Simulation summary

| compound | system | method | remark | normal component of the electric field within the film (negative if directed against the polarisation) [MV/cm] |
|---|---|---|---|---|
| tetragonal PbTiO3(001) film (space group P4mm) between two short-circuited SrO-terminated SrRuO3(001) electrodes | 17 cation planes thick, ending in TiO2, cubic perovskite SrRuO3 strained to fit the film, abrupt single-domain model, with Nb in place of all the outermost cations at its top interface, polarized away from the top interface | RPBE on r2SCAN+rVV10 geometries | not checked against measurements; sensitive to the k-mesh; carriers spilled into the film in r2SCAN+rVV10, so barriers and fields reflect a pinned band edge, not the interface | -1.6 |
| shorted capacitor of wurtzite Al0.67Sc0.33N (0001) on Pt(111) and under Nb-ended NbN(111) | 8 cation planes thick, ordered alloy with zigzag chains of the rarer cation, fcc Pt and rock-salt NbN strained to fit the film, abrupt single-domain model, polarized toward the top interface | RPBE on r2SCAN+rVV10 geometries | not checked against measurements; the top electrode is strained by up to 5.0%; a band edge is near the Fermi level in r2SCAN+rVV10, so carriers may spill into the film | -7.3 |
| tetragonal (P4mm) KNbO3(001) sandwiched between short-circuited Ir(001) electrodes | 16 cation planes thick, ending in NbO2 below and KO above, fcc Ir strained to fit the film, abrupt single-domain model, polarized toward the top interface | RPBE on r2SCAN+rVV10 geometries | not checked against measurements; sensitive to the k-mesh; a band edge is near the Fermi level in r2SCAN+rVV10, so carriers may spill into the film | -0.8 |
| wurtzite Al0.67Sc0.33N(0001) film sandwiched between Ti-terminated TiN(111) electrodes under short-circuit conditions | 8 cation planes thick, ordered alloy with zigzag chains of the rarer cation, rock-salt TiN strained to fit the film, abrupt single-domain model, with Ta in place of the metal of the electrode's first plane at its top interface, polarized away from the top interface | RPBE on r2SCAN+rVV10 geometries | not checked against measurements; the electrode is strained by up to 5.6%; an electrode reconstructed | 5.5 |
| short-circuited TiN(111)/Pca2_1-Hf0.5Zr0.5O2(001)/TiN(111) heterostructure with each electrode terminated by its Ti plane | 8 cation planes thick, ordered alloy, rock-salt TiN strained to fit the film, abrupt single-domain model, polarization counted from cubic fluorite, with Al in place of the metal of the electrode's first plane at its top interface, polarized toward the top interface | TASK on r2SCAN+rVV10 geometries | not checked against measurements; the film became distorted at an interface | -4.6 |
| short-circuited CoSi2/o-Hf0.5Zr0.5O2/CoSi2 heterostructure (polar Pca2_1 phase, Si-terminated electrodes, all layers (001)-oriented) | 12 cation planes thick, ordered alloy, fluorite-type CoSi2 strained to fit the film, abrupt single-domain model, polarization counted from cubic fluorite | LDA on r2SCAN+rVV10 geometries | not checked against measurements; the electrode is strained by up to 5.1% | 0.1 |
| short-circuited TiB2(0001)/Pca2_1-HfO2(001)/TiB2(0001) heterostructure with each electrode terminated by its B plane | 8 cation planes thick, AlB2-type TiB2 strained to fit the film, abrupt single-domain model, polarization counted from cubic fluorite | r2SCAN+rVV10 | not checked against measurements | 4.9 |
| polar Pca2_1 Hf0.5Zr0.5O2(001) slab between the (110) faces of two molybdenum electrodes shorted together | 8 cation planes thick, ordered alloy, bcc Mo strained to fit the film, abrupt single-domain model, polarization counted from cubic fluorite, with 1/2 O removed and 1/2 N added for each outermost cation at its top interface, polarized away from the top interface | LDA on r2SCAN+rVV10 geometries | not checked against measurements | 0.4 |
| FE Hf0.5Zr0.5O2(111) (Pca2_1) between (111)-oriented platinum plates with no voltage across them | 6 cation planes thick, ordered alloy, fcc Pt strained to fit the film, abrupt single-domain model, polarization counted from cubic fluorite, with 1 O added for each outermost cation at its top interface, polarized away from the top interface | TASK on r2SCAN+rVV10 geometries | not checked against measurements; an electrode reconstructed | -5.1 |
| a shorted capacitor of wurtzite Zn0.67Mg0.33O (0001) between Ta(110) electrodes | 8 cation planes thick, ordered alloy with zigzag chains of the rarer cation, bcc Ta strained to fit the film, single domain | RPBE on r2SCAN+rVV10 geometries | not checked against measurements; an interface reacted; carriers spilled into the film in r2SCAN+rVV10, so barriers and fields reflect a pinned band edge, not the interface | 0.4 |
| a shorted capacitor of wurtzite Al0.67Sc0.33N (0001) between Mo(110) electrodes | 8 cation planes thick, ordered alloy with zigzag chains of the rarer cation, bcc Mo strained to fit the film, single domain, with Y in place of all the outermost cations at its top interface, polarized away from the top interface | PBEsol on r2SCAN+rVV10 geometries | not checked against measurements; carriers spilled into the film in r2SCAN+rVV10, so barriers and fields reflect a pinned band edge, not the interface | 10.0 |
| a shorted capacitor of polar (Pca21) Hf0.5Zr0.5O2 (001) between Ir(111) electrodes | 8 cation planes thick, ordered alloy, fcc Ir strained to fit the film, abrupt single-domain model, polarization counted from cubic fluorite | PBEsol on r2SCAN+rVV10 geometries | not checked against measurements; the electrode is strained by up to 6.7% | 2.5 |